compound; symmetry; case; theory; remark; density of electronic states g(E) within roughly 0.2 eV on either side of the Fermi level [states/eV per atom]
BaCaZn; P4/mmm; (110) surface, 10.9 Å film; SOGGA; -; 1.141
Pd2AuAgSn4; P-3m1; (10-10) surface, 10.8 Å film; LDA; -; 0.475
tetragonal Ca₃Mg₄(101); I4/mmm, No. 139; 11.1 Å thin film; PBEsol; doubtful; 0.760
Ba5Ag; P4/mmm; -; PBEsol+D3(BJ); -; 1.422
AuZn2Ga; -; (110) film, about 7 Å thick, with Ni for the outermost Au; WC; doubtful; 0.449
Hf2Au3; P4/nmm; (100) surface, 3.5 Å film; PBEsol; -; 0.902
monoclinic V₅Pd(010); C2/m, No. 12; 9.1 Å thin film; WC; -; 1.299
trigonal Pt₇Au₂(10-10); P-31m, No. 162; 8.4 Å thin film; r2SCAN; -; 1.437